DFT results

- La6MoO12 in R-3: AMSET without the carriers' screening of phonons (r²SCAN's bands fitted to HSE06's, with spin-orbit coupling) n-type carrier mobility at 900 K computed with AMSET 0.0 cm2/V·s, peak n-type thermoelectric power factor S²σ at 900 K from AMSET 0.3 μW/(cm K²), Seebeck coefficient calculated with AMSET at 900 K and an electron concentration of 10¹⁹ cm⁻³ -606 μV/K, maximum figure of merit zT under electron doping at 900 K using an assumed lattice thermal conductivity 0.03, electron drift mobility along the second-best axis at T = 900 K from AMSET 0.0 cm2/V·s, 1/τ_POP (electrons, pure crystal, 900 K) 276.1 per ps
- Ag3Sn5P6 in I-43m, no. 217, temperature: 900, bands: hse06, carriers: electrons, doping: 19: AMSET without the carriers' screening of phonons (r²SCAN's bands fitted to HSE06's, with spin-orbit coupling) n-type carrier mobility at 900 K computed with AMSET 111 cm2/V·s, electron drift mobility along the second-best axis at T = 900 K from AMSET 111 cm2/V·s, fraction of electron scattering due to polar phonons in the pure crystal at 900 K 95 %, 1/τ_POP (electrons, pure crystal, 900 K) 47.0 per ps, μ_e (n = 10¹⁹ cm⁻³, 900 K, AMSET) 92 cm2/V·s, AMSET n-type conductivity at 900 K for n = 10¹⁹ cm⁻³ 147 S/cm
- orthorhombic FeSi2: AMSET without the carriers' screening of phonons (r²SCAN's bands fitted to HSE06's, with spin-orbit coupling) n-type carrier mobility at 900 K computed with AMSET 1 cm2/V·s, peak n-type thermoelectric power factor S²σ at 900 K from AMSET 14.4 μW/(cm K²), Seebeck coefficient calculated with AMSET at 900 K and an electron concentration of 10¹⁹ cm⁻³ -683 μV/K, maximum figure of merit zT under electron doping at 900 K using an assumed lattice thermal conductivity 1.07, electron drift mobility along the second-best axis at T = 900 K from AMSET 1 cm2/V·s, 1/τ_POP (electrons, pure crystal, 900 K) 161.1 per ps
- LiTlS in P4/nmm, no. 129, temperature: 900, bands: hse06, carriers: electrons, doping: 19: AMSET without the carriers' screening of phonons (r²SCAN's bands fitted to HSE06's, with spin-orbit coupling) n-type carrier mobility at 900 K computed with AMSET 9 cm2/V·s, electron drift mobility along the second-best axis at T = 900 K from AMSET 10 cm2/V·s, fraction of electron scattering due to polar phonons in the pure crystal at 900 K 94 %, 1/τ_POP (electrons, pure crystal, 900 K) 508.8 per ps, μ_e (n = 10¹⁹ cm⁻³, 900 K, AMSET) 9 cm2/V·s, AMSET n-type conductivity at 900 K for n = 10¹⁹ cm⁻³ 14 S/cm
- HgCd7S16 in R-3, no. 148, temperature: 900, bands: hse06, carriers: electrons, doping: 19: AMSET without the carriers' screening of phonons (r²SCAN's bands fitted to HSE06's, with spin-orbit coupling) n-type carrier mobility at 900 K computed with AMSET 2 cm2/V·s, electron drift mobility along the second-best axis at T = 900 K from AMSET 2 cm2/V·s, fraction of electron scattering due to polar phonons in the pure crystal at 900 K 91 %, 1/τ_POP (electrons, pure crystal, 900 K) 557.7 per ps, μ_e (n = 10¹⁹ cm⁻³, 900 K, AMSET) 2 cm2/V·s, AMSET n-type conductivity at 900 K for n = 10¹⁹ cm⁻³ 3 S/cm
- RbMo2O4 in P1, no. 1, temperature: 900, bands: hse06, carriers: electrons, doping: 19: AMSET without the carriers' screening of phonons (r²SCAN's bands fitted to HSE06's, with spin-orbit coupling) n-type carrier mobility at 900 K computed with AMSET 1 cm2/V·s, electron drift mobility along the second-best axis at T = 900 K from AMSET 0.0 cm2/V·s, fraction of electron scattering due to polar phonons in the pure crystal at 900 K 95 %, 1/τ_POP (electrons, pure crystal, 900 K) 787.0 per ps, μ_e (n = 10¹⁹ cm⁻³, 900 K, AMSET) 1 cm2/V·s, AMSET n-type conductivity at 900 K for n = 10¹⁹ cm⁻³ 2 S/cm
- MgHg3S4 in I-42m, no. 121, temperature: 900, bands: hse06, carriers: electrons, doping: 19: AMSET without the carriers' screening of phonons (r²SCAN's bands fitted to HSE06's, with spin-orbit coupling) n-type carrier mobility at 900 K computed with AMSET 44 cm2/V·s, electron drift mobility along the second-best axis at T = 900 K from AMSET 43 cm2/V·s, fraction of electron scattering due to polar phonons in the pure crystal at 900 K 96 %, 1/τ_POP (electrons, pure crystal, 900 K) 216.4 per ps, μ_e (n = 10¹⁹ cm⁻³, 900 K, AMSET) 39 cm2/V·s, AMSET n-type conductivity at 900 K for n = 10¹⁹ cm⁻³ 63 S/cm
- K4CdGa12Sb6P4 in I-43m, temperature: 900, bands: hse06, carriers: electrons, doping: 19: AMSET without the carriers' screening of phonons (r²SCAN's bands fitted to HSE06's, with spin-orbit coupling) n-type carrier mobility at 900 K computed with AMSET 59 cm2/V·s, electron drift mobility along the second-best axis at T = 900 K from AMSET 59 cm2/V·s, fraction of electron scattering due to polar phonons in the pure crystal at 900 K 96 %, 1/τ_POP (electrons, pure crystal, 900 K) 69.5 per ps, μ_e (n = 10¹⁹ cm⁻³, 900 K, AMSET) 51 cm2/V·s, AMSET n-type conductivity at 900 K for n = 10¹⁹ cm⁻³ 82 S/cm
- Cu3TaTe2Se2 in F-43m, no. 216, temperature: 900, bands: hse06, carriers: electrons, doping: 19: AMSET without the carriers' screening of phonons (r²SCAN's bands fitted to HSE06's, with spin-orbit coupling) n-type carrier mobility at 900 K computed with AMSET 9 cm2/V·s, electron drift mobility along the second-best axis at T = 900 K from AMSET 9 cm2/V·s, fraction of electron scattering due to polar phonons in the pure crystal at 900 K 77 %, 1/τ_POP (electrons, pure crystal, 900 K) 44.1 per ps, μ_e (n = 10¹⁹ cm⁻³, 900 K, AMSET) 5 cm2/V·s, AMSET n-type conductivity at 900 K for n = 10¹⁹ cm⁻³ 7 S/cm
- AgCu2Sc3Se6 in C2/m, no. 12: AMSET without the carriers' screening of phonons (r²SCAN's bands fitted to HSE06's, with spin-orbit coupling) n-type carrier mobility at 900 K computed with AMSET 6 cm2/V·s, peak n-type thermoelectric power factor S²σ at 900 K from AMSET 16.1 μW/(cm K²), Seebeck coefficient calculated with AMSET at 900 K and an electron concentration of 10¹⁹ cm⁻³ -517 μV/K, maximum figure of merit zT under electron doping at 900 K using an assumed lattice thermal conductivity 0.92, electron drift mobility along the second-best axis at T = 900 K from AMSET 7 cm2/V·s, 1/τ_POP (electrons, pure crystal, 900 K) 290.2 per ps
- CuAu3O6 in P1, no. 1, temperature: 900, bands: hse06, carriers: electrons, doping: 19: AMSET without the carriers' screening of phonons (r²SCAN's bands fitted to HSE06's, with spin-orbit coupling) n-type carrier mobility at 900 K computed with AMSET 5 cm2/V·s, electron drift mobility along the second-best axis at T = 900 K from AMSET 4 cm2/V·s, fraction of electron scattering due to polar phonons in the pure crystal at 900 K 61 %, 1/τ_POP (electrons, pure crystal, 900 K) 69.4 per ps, μ_e (n = 10¹⁹ cm⁻³, 900 K, AMSET) 4 cm2/V·s, AMSET n-type conductivity at 900 K for n = 10¹⁹ cm⁻³ 6 S/cm
- Ba3GaN3 in P2_1/c, no. 14, temperature: 900, bands: hse06, carriers: electrons, doping: 19: AMSET without the carriers' screening of phonons (r²SCAN's bands fitted to HSE06's, with spin-orbit coupling) n-type carrier mobility at 900 K computed with AMSET 2 cm2/V·s, electron drift mobility along the second-best axis at T = 900 K from AMSET 2 cm2/V·s, fraction of electron scattering due to polar phonons in the pure crystal at 900 K 96 %, 1/τ_POP (electrons, pure crystal, 900 K) 651.0 per ps, μ_e (n = 10¹⁹ cm⁻³, 900 K, AMSET) 2 cm2/V·s, AMSET n-type conductivity at 900 K for n = 10¹⁹ cm⁻³ 3 S/cm